| crystal | symmetry | case | theory | ionization energy [eV] |
|---|---|---|---|---|
| LiPbOI | C2/m | (010) surface, 4.1 Å film | r2SCAN+rVV10 | 5.51 |